## RbPaF6 [Cmme]
r²SCAN+rVV10 results
E$_{exf}$ per unit area: 5.6 meV/Å²
exfoliation energy: 19 meV/atom
exfoliation energy from a more stable stacking: 15.0 meV/Å²

## AsP [C2/m]
r²SCAN+rVV10 results
E$_{exf}$ per unit area: 26.5 meV/Å²
exfoliation energy: 105 meV/atom
ionization potential of the 2D sheet: 5.08 eV
monolayer electron affinity: 4.00 eV
single-layer thickness (outermost atoms, center to center): 2.35 Å